Calculated properties

C12H12O4 (space group C2/m), at 3 GPa by r2SCAN+D3(BJ) (remark: without LO-TO splitting) -> top zone-centre optical mode 3237 1/cm